First-principles data

Task: estimate the BLYP+D3(BJ) result for tetragonal cesium copper carbide CsCuC2 (P42/mmc).
Answer: volume 27.7 Å^3/atom

Q: What does MACE-MPA-0 (machine-learned potential) give for hexagonal manganese germanide Mn5Ge (P-62m)?
A: The volume is 11.3 Å^3/atom.

Task: estimate the HSE06 result for orthorhombic Cd3Mg2Se4Te (Imm2).
Answer: volume 29.2 Å^3/atom

Task: estimate the GGA-PBEsol result for tetragonal F4O5Pb3Ti2 (I4/mmm) (external pressure of 8 GPa).
Answer: volume 11.9 Å^3/atom